Calculated properties

When orthorhombic La2O4Zn (space group Cmce) is calculated with r2SCAN, the ρ is 6.88 g/cm3 and the cohesive energy Ec is 6.00 eV per atom.

We ran r2SCAN on Zn3Ge5As8 (space group P-4) and found that its ρ is 5.13 g/cm3, its energy above the lowest-energy combination of other phases is 99 meV per atom, its cohesive energy Ec is 3.01 eV per atom and its total density of states (TDOS) at EF is 0.25 per eV per atom.